ωB97M-V/SMD//B3LYP-D4 run on the second transition state in the aqueous cleavage of the Sn-O bond of Sn(CH3)(OH)2-OSn(OH)2CH3 (a cluster model of a tin-oxo resist) by HF2⁻, 3 further explicit waters, etchant at 1 mol/L, a path on which the metal first binds the new group; at this point: Sn-F forms finished: WBI(Sn–O_leaving) = 0.30, IAO partial charge of the leaving oxygen atom = -0.87 e, Wiberg bond index (WBI) for the incipient Sn–F bond = 0.10
ωB97M-V/SMD//B3LYP-D4 run on reaction intermediate for cleavage of the Sn–O bond in SnF3-OSn(OH)3 (SnO2 cluster model) by HF in aqueous solution, 3 further explicit waters, etchant at 1 mol/L, a path on which the metal first binds the new group; at this point: with the bond whole and a new group other than water on the metal finished: WBI(Sn–O_leaving) = 0.44, central Sn atomic charge (IAO) = 2.13 e, IAO partial charge of the leaving oxygen atom = -0.85 e
ωB97M-V/SMD//B3LYP-D4 run on first intermediate of Sn–O bond scission in Sn(OH)3-OSn(OH)3 (SnO2 cluster model) by aqueous HF2⁻, 4 further explicit waters, etchant at 1 mol/L, a path on which the metal first binds the new group; at this point: with the bond whole and a new group other than water on the metal finished: WBI(Sn–O_leaving) = 0.40, central Sn atomic charge (IAO) = 1.98 e, IAO partial charge of the leaving oxygen atom = -0.86 e, Wiberg bond index of the newly formed Sn–F bond = 0.45
ωB97M-V/SMD//B3LYP-D4 run on the third intermediate in the aqueous cleavage of the Sn-O bond of Sn(CH3)2(OH)-OSn(OH)2CH3 (a cluster model of a tin-oxo resist) by HF2⁻, 3 further explicit waters, etchant at 1 mol/L, a path on which the metal first binds the new group; at this point: with the bond whole and a new group other than water on the metal finished: WBI(Sn–O_leaving) = 0.54, central Sn atomic charge (IAO) = 1.79 e, IAO partial charge of the leaving oxygen atom = -0.87 e